Simulation summary

Crystal; Space group; Case; Theory; Remark; Result
V_O defect in amorphous InGaZnO4; -; mean over samples; HISS; "a learned potential made the glass; not checked against measurements"; long-range migration barrier from the deepest site (charge +2) 1.59 eV
Pca2₁ HfO2 with 6.25% V on cation sites and 3.12% N on anion sites; -; stress-free, one quasi-random Hf30V2O62N2 cell, lowest unconstrained path found for polarization reversal in 32 formula units; r2SCAN+rVV10; the saddle is unconfirmed; "volume per cation site (at the transition state) 34.63 Å³; calculated band gap (at the transition state) 2.73 eV"
Ru(0001) (clean surface); -; "reaction Ru(chd)(CO)3 → C9H7O3Ru* + H* (by C-H scission; Ru(chd)(CO)3 = tricarbonyl(1,3-cyclohexadiene)ruthenium) at a full inhibitor layer of butanethiol (bound by BuSH → C4H9S* + ½ H2; 5.7 per nm²), 1.57 nm² cell, gas at 10 Pa"; transition-state theory on rev-vdW-DF2//r2SCAN+rVV10; "not checked against measurements; from a constrained structure, not a true saddle; the final products' energy is unknown; with estimated vibrations"; "log10 of the net rate per site in s⁻¹, ignoring competing reactions (150 °C) -70.5; log10 of the net rate per site in s⁻¹, ignoring competing reactions (250 °C) -57.8; log10 of the net rate per site in s⁻¹, ignoring competing reactions (350 °C) -49.2"
bare CoSi2(111), ending in a Si-Co-Si trilayer; -; Al atom (bonded to 3 C, and to Si and Co of the surface) of intact adsorbed AlMe3, coverage 0.91 per nm²; r2SCAN+rVV10; at best metastable, as a reacted form is lower; "shortest bond length Al-C 1.95 Å; longest bond length Al-C 2.21 Å; bond length Al-Si (to the surface) 2.54 Å; bond length Al-Co (to the surface) 2.67 Å; height above the adsorbate-free surface's top heavy atom 2.2 Å"
gaseous Bi(NMe2)2; -; name: bis(dimethylamido)bismuth; ωB97M-V without VV10//ωB97X-D3(BJ); not checked against measurements; mean static electronic polarizability 18.5 Å³
SiOCH model surface of methylated a-SiO2 (2.8 Si-CH3/nm², 1.4 OH/nm²); -; inhibitor layer of bis(dimethylamino)dimethylsilane (bound by SiMe2(NMe2)2 + H* → SiC4H12N* + C2H7N), 1.45 nm² cell; rev-vdW-DF2//r2SCAN+rVV10; "r2SCAN+rVV10 missed its lab check on layers' densities and losses; another form might fill its gaps; one patch of a glass that a learned potential made; the slab may have a lower form"; "reaction energy per added molecule (from 0 to 0.7 per nm²) -1.04 eV; reaction energy per added molecule (from 0.7 to 1.4 per nm²) 0.32 eV"
AlB2-type tantalum diboride; #191; r2SCAN structure; HSE06 + Boltzmann transport with a constant mean free path; the same calculation in r2SCAN missed its lab check; "ordinary weak-field Hall coefficient at 295 K (negative if electron-like) (field along a) -1.26 ×10⁻¹⁰ m³/C; ordinary weak-field Hall coefficient at 295 K (negative if electron-like) (field along c) -0.849 ×10⁻¹⁰ m³/C; ordinary weak-field Hall coefficient at 295 K (negative if electron-like) (averaged over directions) -1.12 ×10⁻¹⁰ m³/C"
the gas-phase reaction NCCHO → NCCO + H; -; -; r2SCAN-D4//PBE0-D3(BJ); not checked against measurements; reaction enthalpy at 298 K 353.9 kJ/mol
Mo-substituted Cu(100) (one host atom replaced in the top layer); -; -; RPBE on rescaled rev-vdW-DF2 geometries; "the same calculation in rev-vdW-DF2 missed its lab check on pure metals; magnetic, but relaxed without spin"; "substitution energy (Mo taken from solid Mo, Cu returned to solid Cu) 2.61 eV; segregation energy (from the like site 5.4 Å deep, negative if this site is favored) 0.92 eV"
interstitial O atom in the vicinity of the a-HfO2/a-InGaZn4O7 interface; -; 1.9 Å into the amorphous HfO2 from interface 1, bonded to 2 Hf + 1 O at charge +2, bonded to 4 Hf at charge -2; r²SCAN; "one site in one model; the same calculation in HSE06 missed its lab check"; "effective correlation energy U (charge 0) 0.78 eV; effective correlation energy U (charge -1) -0.40 eV"
reaction Zn(N(CH3)2)(C2H5)* → Zn(C2H5)* + N(CH3)2* on W(110); -; -; harmonic transition-state theory on RPBE//rev-vdW-DF2; no saddle, as the path falls straight to the products; "log10 of the forward rate constant in s⁻¹ (200 °C) 13.0; log10 of the forward rate constant in s⁻¹ (300 °C) 13.1; log10 of the forward rate constant in s⁻¹ (400 °C) 13.1; log10 of the backward rate constant in s⁻¹ (300 °C, per site at unit coverages) 7.7; log10 of the reaction probability per collision from the gas (300 °C) 0.0"
gas-phase reaction AlF3(PMe3) → AlF3 + PMe3; -; -; ωB97M-V//PBE0-D3(BJ); this method missed its lab check; "bond dissociation enthalpy at 298 K 142.5 kJ/mol; Gibbs energy of reaction at 298 K and 1 bar 99 kJ/mol; Gibbs energy of reaction at 500 K and 1 bar 66 kJ/mol; Gibbs energy of reaction at 700 K and 1 bar 34 kJ/mol"
atomic B adlayer on Rh(211); -; 1.07 nm² cell; rev-vdW-DF2; the surface itself rearranges; "work function (16.9 per nm²) 5.26 eV; mean Bader charge per adsorbate (16.9 per nm²) 0.15 e; work function (20.6 per nm²) 5.69 eV; mean Bader charge per adsorbate (20.6 per nm²) 0.13 e; work function (22.5 per nm²) 5.85 eV; mean Bader charge per adsorbate (22.5 per nm²) 0.10 e"
PdBi; #194; -; TASK; not checked against measurements; "ballistic conductance per area (across the (0001) plane) 0.693 ×10¹⁵ S/m²; ballistic conductance per area (across the (10-10) plane) 0.739 ×10¹⁵ S/m²; ballistic conductance per area (across the (11-20) plane) 0.765 ×10¹⁵ S/m²; ballistic conductance per area (across the (10-11) plane) 0.717 ×10¹⁵ S/m²; ballistic conductance per area (mean over all planes) 0.716 ×10¹⁵ S/m²"
gas-phase dissociative electron attachment e⁻ + Mo(dmae)2 → Mo(dmae)⁻ (rearranged) + dmae; -; dmae: 2-dimethylaminoethoxo; PBE0-D3(BJ)//ωB97X-D3(BJ); "not checked against measurements; a ground state's spin is unsure"; thermochemical threshold energy at 0 K 4.63 eV
PF3 on the Si-terminated IrSi(011) surface (axes b < a < c); -; -; rev-vdW-DF2; -; "shortest bond from adsorbate P to surface Ir 2.21 Å; F-P bond length within the adsorbate 1.58 Å"
Hf(NEtMe)4 adsorbed on amorphous HfO2 with 6.7 OH per nm²; -; coverage 0.42 per nm², intact; ωB97M-V//r2SCAN+rVV10; "not checked against measurements; partly dissociated, with a bond stretched by over 18%; one small patch, and a learned potential made the glass; at best metastable, as a reacted form is lower in r2SCAN+rVV10"; adsorption energy (negative if bound) -2.21 eV
iridium (Ir); #225; Cu solute atom at an Ir lattice site, coherent TB on (111),; PBEsol on r2SCAN geometries; not checked against measurements; segregation energy (on the site nearest the fault plane, negative if bound) -0.186 eV
3C-silicon carbide; -; Sr(C) center; DD-RSH-CAM; not converged with the cell's size; "transition level above valence band (+2/+1) 1.67 eV; transition level below conduction band (+2/+1) 0.77 eV"
β-Si3N4(0001) with 6.0 NH2 and 6.0 NH per nm²; -; band of the rock of NH2 bonded to Si (one mode per cell) at the reacting site after the step N-H* + SiMe3Cl → N-SiMe2Cl* + CH4, 1.5 nm² cell; GGA-PBEsol; "such values missed their lab check in r2SCAN+rVV10; the product may have lower forms; less sure, as it couples to atoms that were held"; harmonic wavenumber 879 cm-1
wurtzite AlN with In on 16.7% of the cation sites; -; (0001) film at -2% biaxial strain, one quasi-random Al40In8N48 cell, uniform polarization reversal through the layered hexagonal structure; HSE06 on r2SCAN+rVV10 geometries; -; calculated band gap (at the transition state) 3.85 eV
Cr adatom on free-standing O-doped 1H-MoTe2 monolayer (one upper-face Te replaced by O); -; -; RPBE on r2SCAN+rVV10 geometries; the same calculation in r2SCAN+rVV10 missed its lab check; "binding energy (at its deepest site, against the free atom, positive if bound) 1.30 eV; energy relative to the free atom (at the transition state for passing through) 0.18 eV; energy relative to an adatom on the pristine sheet (at its deepest site) -0.64 eV; energy relative to an adatom on the pristine sheet (at the transition state for passing through) 0.84 eV"
gas-phase reaction MoO2Br2 + NH3 → MoO2Br(NH2) + HBr; -; -; transition-state theory on PBE0-D3(BJ); "not checked against measurements; the barrier from the reactants' complex may be much higher"; "log10 of the rate per molecule in s⁻¹ under 100 Pa of the co-reactant (200 °C) -4.5; log10 of the rate per molecule in s⁻¹ under 100 Pa of the co-reactant (300 °C) -3.2; log10 of the rate per molecule in s⁻¹ under 100 Pa of the co-reactant (400 °C) -2.3"
cubic-derived (Fm-3m) ZrO2 (111) film with 8 layers of metal ions and vacuum on both sides; -; bare, held to its symmetry; r2SCAN+rVV10; "not checked against measurements; keeps its phase only while its symmetry is held"; "surface energy (mean of both faces) 1.27 J/m2; energy relative to the bulk monoclinic (P21/c) phase 359.8 meV per cation; energy above the lowest structure found for this film 49 meV per cation; magnitude of the difference between its faces' vacuum levels 0.00 eV"